InBiS<sub>2</sub> (P3m1) was studied in DFT (PBE), where its reciprocal of the direction-averaged inverse hole effective mass equals 0.581 m_e. Mo<sub>3</sub>WS<sub>8</sub> (Imm2) (+0.75% uniaxial strain along [001]) was studied in GFN1-xTB (tight binding) (remark: doubtful), where its reciprocal of the direction-averaged inverse hole effective mass equals 1.244 m_e. Within DFT-LDA, Y<sub>3</sub>Sc<sub>2</sub>InN<sub>6</sub> (Cm) (-2.25% biaxial strain in the (010) plane) is found to have a reciprocal of the direction-averaged inverse hole effective mass of 0.549 m_e. Within DFT (PBE), Rb<sub>2</sub>Sn<sub>2</sub>O<sub>3</sub> (R-3m) (remark: doubtful: the differences between the cells may be largely numerical noise or rounding) is found to have a reciprocal of the direction-averaged inverse hole effective mass of 0.252 m_e.